Simulation summary

Q: What does PET-MAD-S 1.6+D3(BJ) (machine-learned potential) give for Al2InNP2 [P3m1, #156]?
A: The enthalpy of formation is -0.4 eV per atom.

Task: estimate the PET-MAD-S 1.6+D3(BJ) (machine-learned potential) result for ordered W0.5Mo0.5S0.75Te1.25 [Pm, #6].
Answer: enthalpy of formation -0.5 eV per atom

Q: What does GGA-PBE give for HfNbSi2 [Pmmm, #47] (remark: doubtful: it includes the strain energy of another functional's geometry)?
A: The enthalpy of formation is -0.4 eV per atom.

Task: estimate the rVV10 result for NbSe8W3 [P-6m2, #187].
Answer: enthalpy of formation -0.5 eV per atom

Task: estimate the GGA-PBE result for B2Fe13Tm3 [P6/mmm, #191].
Answer: enthalpy of formation -0.2 eV per atom

Task: estimate the r2SCAN+SOC result for C4SiTi3 [P-43m, #215].
Answer: enthalpy of formation -0.2 eV per atom

Task: estimate the LDA result for O5SnW [I4mm, #107].
Answer: enthalpy of formation -1.9 eV per atom

Q: What does MACE-MPA-0 (machine-learned potential) give for AgAlLi4Pt2 [R-3m, #166]?
A: The enthalpy of formation is -0.5 eV per atom.

Task: estimate the WC result for MAX-phase CGaNb2 (remark: doubtful: it includes the strain energy of another functional's geometry).
Answer: enthalpy of formation -0.6 eV per atom

Q: What does PET-OMAD-S (machine-learned potential) give for B2NSb [P-6m2, #187] (remark: doubtful: it includes the strain energy of another functional's geometry)?
A: The enthalpy of formation is 1.6 eV per atom.

Q: What does vdW-DF-cx give for HfNi3 [P63/mmc, #194] (remark: doubtful: it includes the strain energy of another functional's geometry)?
A: The enthalpy of formation is -0.5 eV per atom.

Q: What does optB88-vdW give for IrNbO8Ru2 [Imm2, #44] (remark: doubtful: it includes the strain energy of another functional's geometry)?
A: The enthalpy of formation is -1.7 eV per atom.

Q: What does LDA give for SrPbTi2O6 [P4/mmm] (remark: doubtful: it includes the strain energy of another functional's geometry)?
A: The enthalpy of formation is -3.1 eV per atom.

Task: estimate the r²SCAN result for GeSi4Sn [P3m1, #156].
Answer: enthalpy of formation 0.1 eV per atom

Q: What does SevenNet-0 (machine-learned potential) give for O2PbSSn [I4mm, #107]?
A: The enthalpy of formation is -0.9 eV per atom.

Task: estimate the SCAN result for O2SnZn [P4/nmm, #129] (remark: doubtful: it includes the strain energy of another functional's geometry).
Answer: enthalpy of formation -1.3 eV per atom